Computed values

Within r2SCAN+rVV10, XeF2 adsorbed on hydroxylated α-cristobalite SiO2(101) with 4.9 single Si–OH groups per nm² (molecular adsorption, coverage 0.61 nm⁻²) (remark: at best metastable, as a reacted form is lower in r2SCAN+rVV10) is found to have an E_def,surf of 0.11 eV, an adsorbate distortion energy of 0.00 eV, an interaction energy of the deformed adsorbate and surface of -0.74 eV, an adsorption energy contribution from nonlocal vdW correlation of -0.20 eV, a zero-point energy change upon adsorption (ΔZPE) of 0.02 eV and a highest harmonic ν̃ of the adsorbate of 514 cm^-1.